## Er2Fe3CoSi4 [P-4m2, tetragonal]
PBE results
E_f: -0.73 eV per atom